First-principles data

DFT-r2SCAN gives a (110)-oriented NpTe surface (Fm-3m) (6.5 Å thick layer) a surface energy of 0.6 J/m2.

PET-OMAD-S (machine-learned potential) gives a (001)-oriented LaZr8 surface (I4/mmm) (4.5 Å thick layer) a surface energy of 1.1 J/m2.

vdW-DF-cx gives a (100)-oriented Ba2MnO4 surface (I4/mmm) (9.8 Å thick layer) (remark: not the ground state; doubtful: it includes the strain energy of another functional's geometry) a surface energy of 1.2 J/m2.

DFT-r2SCAN gives a (010)-oriented RhSnTe surface (P21/c) (9.9 Å thick layer) a surface energy of 1.1 J/m2.

DFT-HSE06 predicts that a (100)-oriented Mg3Pt7 surface (C2/m) (20.8 Å thick layer) (remark: doubtful: it includes the strain energy of another functional's geometry) has a surface energy of 1.5 J/m2.

DFT-PBEsol predicts that a (001)-oriented Fe2AgS3 surface (P21/c) (10.6 Å thick layer) (remark: doubtful) has a surface energy of 0.5 J/m2.

DFT (LDA) gives a (11-20)-oriented BeZn2SeTe2 surface (P3m1) (4.1 Å thick layer) (remark: doubtful: it includes the strain energy of another functional's geometry) a surface energy of 0.5 J/m2.

DFT-HSE06 predicts that a (100)-oriented Au8Zn2Sn surface (C2/m) (7.1 Å thick layer) (remark: doubtful: it includes the strain energy of another functional's geometry) has a surface energy of 0.9 J/m2.

PET-OMat-S (machine-learned potential) predicts that a (010)-oriented RbH2OF surface (Pnma) (8.3 Å thick layer) has a surface energy of 0.2 J/m2.

DFT-HSE06 gives a (110)-oriented Y3PdZn2 surface (P4/mmm) (9.9 Å thick layer) (remark: doubtful: it includes the strain energy of another functional's geometry) a surface energy of 1.1 J/m2.

DFT-PBEsol predicts that a (100)-oriented IrBiSb surface (P21/c) (6.1 Å thick layer) has a surface energy of 0.9 J/m2.

DFT-HSE06 predicts that the (001) surface of AgCu3 (Imma) (7.4 Å film) (remark: doubtful: it includes the strain energy of another functional's geometry) has a surface energy of 1.0 J/m2.

DFT-r2SCAN gives the (100) surface of Ni6SnTe2 (I4mm) (3.7 Å film) a surface energy of 1.2 J/m2.

DFT-PBEsol predicts that a (10-11)-oriented Ag3Ga2 surface (R-3) (12.0 Å thick layer) (remark: doubtful: the cells may differ in a second way, such as a distortion that only some of them made, so their differences needn't come from the stated change) has a surface energy of 0.6 J/m2.

vdW-DF-C09 gives a (001)-oriented Pt2Cu3 surface (P42/m) (7.6 Å thick layer) (remark: doubtful: it includes the strain energy of another functional's geometry) a surface energy of 2.4 J/m2.

BLYP predicts that a (001)-oriented VW5Mo6 surface (Immm) (19.9 Å thick layer) (remark: doubtful: it includes the strain energy of another functional's geometry) has a surface energy of 2.4 J/m2.